Simulation summary

Q: What does PET-OMAD-S (machine-learned potential) give for CoCN2 (cobalt carbodiimide) in P63/mmc ((0001) in-plane biaxial strain of -1%)?
A: The lowest zone-centre optic mode frequency (negative when imaginary) is 91.21 cm^-1.

Q: What does HSE03 give for Ti2N in P-3m1 (+3.6% shear strain between [11-20] and [1-100])?
A: The lowest zone-centre optic mode frequency (negative when imaginary) is 200.7 cm^-1.

Task: estimate the r2SCAN meta-GGA result for ordered ZnS0.75Se0.25 in Cm.
Answer: lowest zone-centre optic mode frequency (negative when imaginary) 64.36 cm^-1, mean clamped-ion dielectric constant 5.606 and long-wavelength refractive index n∞ averaged over polarisation directions 2.368

Task: estimate the GGA-PBEsol result for Al2O3 in R3m.
Answer: lowest zone-centre optic mode frequency (negative when imaginary) 223.7 cm^-1, average lattice thermal conductivity at room temperature 18.66 W m⁻¹ K⁻¹, phonon thermal conductivity κph in the plane normal to c at room temperature 18.69 W m⁻¹ K⁻¹, c-axis component of the lattice thermal conductivity tensor at room temperature 18.60 W m⁻¹ K⁻¹ and mean κ_lat of the monoisotopic crystal at room temperature 18.68 W m⁻¹ K⁻¹
Experimentally, Al2O3 (corundum, R-3c) has a thermal conductivity of 0.3 W/(cm K), or 30 W/(m K) (in the basal plane, 298 K). Experimentally, Al2O3 (sapphire, R-3c) has a thermal conductivity of 0.35 W/(cm K) (300 K) and a thermal conductivity of 0.42 W/(cm K) (single crystal, along c).

Q: What does DFT-LDA give for MgCu2SnTe4 in I-42m?
A: The lowest zone-centre optic mode frequency (negative when imaginary) is 41.11 cm^-1.

Q: What does rVV10 give for Cl5H2In in P1?
A: The lowest zone-centre optic mode frequency (negative when imaginary) is 50.89 cm^-1.

Task: estimate the r2SCAN meta-GGA result for MgCd2HgS4 in I-42m.
Answer: lowest zone-centre optic mode frequency (negative when imaginary) 41.86 cm^-1 and phonon thermal conductivity κph in the plane normal to c at room temperature 2.739 W m⁻¹ K⁻¹

Task: estimate the GGA-PBEsol result for ZrTaSi in I4/mmm.
Answer: lowest zone-centre optic mode frequency (negative when imaginary) 137.5 cm^-1, phonon-limited in-plane resistivity ρab at room temperature 15.27 micro-ohm cm, c-axis resistivity due to electron-phonon scattering at room temperature 25.85 micro-ohm cm, electron-phonon mass enhancement parameter λ 0.311 and electron mean free path λ (300 K) 9.360 nm

Task: estimate the DFT-LDA result for iron aluminum silicide (Fe2AlSi) in P4/mmm (-3.6% biaxial strain in (100), no Poisson relaxation).
Answer: lowest zone-centre optic mode frequency (negative when imaginary) 253.1 cm^-1

Q: What does r2SCAN meta-GGA give for beta-tungsten ((110) in-plane biaxial strain of +1.2%)?
A: The lowest zone-centre optic mode frequency (negative when imaginary) is 95.95 cm^-1.

Q: What does r2SCAN meta-GGA give for MgNb2O6 (magnesium niobate) in C2/m?
A: The lowest zone-centre optic mode frequency (negative when imaginary) is -90.98 cm^-1, the mean clamped-ion dielectric constant is 4.124 and the long-wavelength refractive index n∞ averaged over polarisation directions is 2.031.

Task: estimate the r2SCAN meta-GGA result for rock salt zinc(II) oxide in Fm-3m (-1% strain applied along the [001] axis).
Answer: lowest zone-centre optic mode frequency (negative when imaginary) 225.6 cm^-1

Q: What does DFT-LDA give for MgGa2Se4 (magnesium gallium selenide) in P-42m?
A: The lowest zone-centre optic mode frequency (negative when imaginary) is 74.42 cm^-1.

Task: estimate the GGA-PBEsol result for Ba2LuO3Cl in P4/nmm.
Answer: lowest zone-centre optic mode frequency (negative when imaginary) 36.31 cm^-1, mean clamped-ion dielectric constant 4.047, long-wavelength refractive index n∞ averaged over polarisation directions 2.012 and birefringence n∥ − n⊥ relative to the optic axis 0.019

Task: estimate the HSE06 hybrid DFT result for TiNbRu2 in P4/mmm (+3.6% shear strain between [100] and [001]).
Answer: lowest zone-centre optic mode frequency (negative when imaginary) 119.0 cm^-1

Task: estimate the GGA-PBEsol result for BaCdSe2O6 in R-3.
Answer: lowest zone-centre optic mode frequency (negative when imaginary) 70.38 cm^-1, mean clamped-ion dielectric constant 3.634, long-wavelength refractive index n∞ averaged over polarisation directions 1.906 and birefringence n∥ − n⊥ relative to the optic axis -0.205

Q: What does MACE-MPA-0 (machine-learned potential) give for copper gallium aluminum selenide (Cu2GaAlSe4) in I-42m?
A: The lowest zone-centre optic mode frequency (negative when imaginary) is 63.40 cm^-1.

Task: estimate the GGA-PBEsol result for C4GeSi3Sn2 in P3m1 (+1% [11-20] uniaxial strain, lateral dimensions fixed).
Answer: lowest zone-centre optic mode frequency (negative when imaginary) 68.26 cm^-1

Task: estimate the r2SCAN meta-GGA result for beryllium mercury telluride (Be3HgTe4) in P-43m ((110) in-plane biaxial strain of +1.5%).
Answer: lowest zone-centre optic mode frequency (negative when imaginary) 51.65 cm^-1

Task: estimate the HSE06+D3 result for AlBrS in Pmn21 (at the lattice parameters of GaSBr).
Answer: lowest zone-centre optic mode frequency (negative when imaginary) 44.62 cm^-1

Q: What does r2SCAN meta-GGA give for ordered InP0.25As0.75 in P3m1?
A: The lowest zone-centre optic mode frequency (negative when imaginary) is 37.41 cm^-1, the average lattice thermal conductivity at room temperature is 25.95 W m⁻¹ K⁻¹, the phonon thermal conductivity κph in the plane normal to c at room temperature is 26.65 W m⁻¹ K⁻¹ and the mean κ_lat of the monoisotopic crystal at room temperature is 25.99 W m⁻¹ K⁻¹.

Q: What does GGA-PBEsol give for AlLa3Li3Mg2Y3 in Imm2?
A: The lowest zone-centre optic mode frequency (negative when imaginary) is 46.60 cm^-1.

Task: estimate the PET-OMat-S (machine-learned potential) result for hexagonal close-packed iridium ((11-20) in-plane biaxial strain of +1.2%).
Answer: lowest zone-centre optic mode frequency (negative when imaginary) 100.3 cm^-1

Q: What does PET-OMAD-S (machine-learned potential) give for AsC2SbZr4 in P-6m2?
A: The lowest zone-centre optic mode frequency (negative when imaginary) is 91.50 cm^-1.

Q: What does rev-vdW-DF2 give for intermetallic HfPdAl2 in P4/mmm (at the lattice parameters of HfPdGa2)?
A: The lowest zone-centre optic mode frequency (negative when imaginary) is 107.9 cm^-1.

Q: What does GGA-PBEsol give for barium lutetium oxide (Ba3Lu4O9) in R3?
A: The lowest zone-centre optic mode frequency (negative when imaginary) is 32.07 cm^-1, the mean clamped-ion dielectric constant is 4.402, the long-wavelength refractive index n∞ averaged over polarisation directions is 2.098 and the birefringence n∥ − n⊥ relative to the optic axis is 0.039.

Task: estimate the r2SCAN meta-GGA result for Cu2O2ScSe2Y in P4mm.
Answer: lowest zone-centre optic mode frequency (negative when imaginary) 45.34 cm^-1, mean clamped-ion dielectric constant 7.833 and long-wavelength refractive index n∞ averaged over polarisation directions 2.799

Task: estimate the GGA-PBEsol result for hcp elemental silver (+2% biaxial strain in (11-20), no Poisson relaxation).
Answer: lowest zone-centre optic mode frequency (negative when imaginary) 59.12 cm^-1

Q: What does DFT-LDA give for CGeSn2 in P63mc?
A: The lowest zone-centre optic mode frequency (negative when imaginary) is 40.28 cm^-1.

Task: estimate the r2SCAN meta-GGA result for calcium indium tin oxide (CaIn2SnO6) in R3.
Answer: lowest zone-centre optic mode frequency (negative when imaginary) 135.3 cm^-1, mean clamped-ion dielectric constant 4.058, long-wavelength refractive index n∞ averaged over polarisation directions 2.014 and birefringence n∥ − n⊥ relative to the optic axis -0.047

Task: estimate the r2SCAN meta-GGA result for Y2In2GaN5 in R-3m (-1.5% biaxial strain in the (10-10) plane).
Answer: lowest zone-centre optic mode frequency (negative when imaginary) 34.30 cm^-1

Task: estimate the r2SCAN meta-GGA result for GaAl3P3Sb in Cm (-2% uniaxial strain along [010]).
Answer: lowest zone-centre optic mode frequency (negative when imaginary) 64.74 cm^-1